Computed values

Q: What does DFT (LDA) give for Ca₄H₆BrCl [C2/m, No. 12] (remark: doubtful: it includes the strain energy of another functional's geometry)?
A: The excess enthalpy over a mechanical mixture of P-3m1 Ca₂H₃Br and P-3m1 Ca₂H₃Cl is 3.097 meV atom⁻¹.